Computed values

Within HISS, a (10-10) slab of Au2PdLa3Mg3 (#189) (20.1 Å film) is found to have a work function Φ of 2.89 eV.
A (110) slab of Al2FeSc (#123) (8.3 Å film) was studied in r2SCAN meta-GGA, where its work function Φ equals 3.74 eV.
A (100) slab of Mo2MgSi2 (#127) (9.9 Å film) was studied in r2SCAN+SOC, where its work function Φ equals 4.28 eV.
Within r2SCAN+rVV10, a (100) slab of V3Ti (#129) (4.5 Å film) is found to have a work function Φ of 3.69 eV.
A (001) slab of Zn3Cu2Au4 (#12) (11.8 Å film) was studied in HSE06 hybrid DFT, where its work function Φ equals 4.45 eV.
A 2D slab of MnGeS4 (#12) (1 layer) was studied in rVV10, where its work function Φ equals 6.32 eV.
Within HSE06 hybrid DFT, a (110) slab of CuI2Br (#11) (11.2 Å film) (remark: doubtful: the run may have ended in a false, metastable or unconverged electronic or spin state) is found to have a work function Φ of 6.71 eV.
Within HSE06 hybrid DFT, a slab model of the (100) surface of IrLaGeN (about 10 Å thick (on the ordered crystal's own axes), with Ru for the outermost Ir) is found to have a work function Φ of 3.44 eV.